First-principles data

Compound  System  Functional  Remark  log10 r (r in s⁻¹ per free site) from the gas phase at 1 Torr, 25 °C  log10 r (r in s⁻¹ per free site) from the gas phase at 1 Torr, 250 °C  log10 r (r in s⁻¹ per free site) from the gas phase at 1 Torr, 600 °C  log10 of the rate constant (s⁻¹) from the adsorbed state at 25 °C  log10 of the rate constant (s⁻¹) from the adsorbed state at 250 °C
Si(100)-(2×1):Cl with one Cl on each dimer atom  etch step (*Si)2GeCl2 + Cl2(g) → (*Si)GeCl3 + *SiCl (Cl2 breaking the Ge-Si back bond; once the site has reacted with 1 Cl2; Ge in place of the reacting Si atom), simulation cell with a 1.18 nm² cross-section parallel to the surface  transition-state theory on rev-vdW-DF2//r²SCAN+rVV10  r2SCAN+rVV10 missed its lab check on barriers; a lower path may exist; includes the strain of a crowded layer  -3.9  -1.3  0.2  3.2  6.7